Computed values

formula  symmetry  system  theory  energy of formation [eV per atom]  expt.
MnCoIr$_2$  C2/m  -  r2SCAN  -0.2  -
Ca2SbF2  I4/mmm  no spin  r2SCAN  -3.0  -
Mn$_4$RuIr$_2$Ga  I$\bar{4}$m2  -  r2SCAN  -0.3  -
Cs$_6$MgSn$_8$  Pa$\bar{3}$  -  r2SCAN  -0.4  -
Ta$_2$TcO$_7$  I$\bar{4}$m2  -  r2SCAN  -2.6  -
CaNiO2  C2/c  -  r2SCAN+U  -2.2  -
LaRhSe  P2$_1$3  -  r2SCAN+rVV10  -1.2  -
BaCO$_3$  P$\bar{6}$2m  -  r2SCAN  -2.1  BaCO3 (Pnma): formation enthalpy = -1213 kJ/mol (298 K)
AlSn$_2$Se$_5$F  P2/m  -  r2SCAN+rVV10  -1.0  -
SrCuIn$_5$  P4bm  -  r2SCAN  -0.3  -
Al(AsF$_6$)F$_2$  P$\bar{1}$  -  r2SCAN  -2.9  -
PrThCo2C2  P-4m2  -  r2SCAN  -0.3  -
SrCaSc$_2$O$_5$  P2$_1$/m  -  r2SCAN  -3.5  -
La$_2$TiO$_5$  P2$_1$/c  -  r2SCAN  -3.7  -
Co9B  Cmcm  -  r2SCAN  0.0  -
Cu$_2$SiTe$_3$  Imm2  -  r2SCAN+rVV10  -0.1  -
InAlSi2S6  P1  -  r2SCAN  -0.8  -
Cu$_4$O  Pmma  -  r2SCAN  -0.2  -
Cs$_2$Au$_2$CdBi$_2$  C2/m  -  r2SCAN  -0.4  -
LaRhGa$_4$Ge$_2$  P4/mmm  -  r2SCAN  -0.5  -
BaMgMoO5  P212121  -  r2SCAN  -2.7  -
CoTiO3  R-3  -  r2SCAN+U  -2.5  formation enthalpy = -1207 kJ/mol (298 K)
LaYNiS$_5$  Pmc2$_1$  -  r2SCAN+rVV10  -1.6  -
PtTi4N3  P-6m2  -  r2SCAN  -1.6  -